Simulation summary

r²SCAN+rVV10 gives BeMgSe2 (I-42d) a static dielectric constant used in the polaron calculation of 7.5.

r²SCAN gives CdGeO3 perovskite (Pnma) a static dielectric constant used in the polaron calculation of 19.4.

r²SCAN gives copper(I) bromide (CuBr) (P4/nmm) a static dielectric constant used in the polaron calculation of 9.5.

r²SCAN predicts that NaMgP (P4/nmm) has a static dielectric constant used in the polaron calculation of 16.0.

r²SCAN predicts that PtZnF6 (R-3) has a static dielectric constant used in the polaron calculation of 5.6.

r²SCAN predicts that alpha-cadmium chromate has a static dielectric constant used in the polaron calculation of 8.1.

r²SCAN predicts that CuNaSe (P4/nmm) has a static dielectric constant used in the polaron calculation of 14.5.

r²SCAN predicts that Bi2ScO4Br (P4/mmm) has a static dielectric constant used in the polaron calculation of 26.8.

r²SCAN+rVV10 gives CaLiP (Pnma) a static dielectric constant used in the polaron calculation of 16.1.

r²SCAN+rVV10 predicts that Ga4SnTeSe3 (Pnma) has a static dielectric constant used in the polaron calculation of 11.7.

r²SCAN predicts that T2-Al2MgC2 (P-3m1) has a static dielectric constant used in the polaron calculation of 20.1.

r²SCAN gives MgPoF6 (R-3) a static dielectric constant used in the polaron calculation of 6.7.

r²SCAN predicts that hafnium disulfide (HfS2) (R-3m) has a static dielectric constant used in the polaron calculation of 22.2.

r²SCAN predicts that HfCuTlS3 (Cmcm) has a static dielectric constant used in the polaron calculation of 35.5.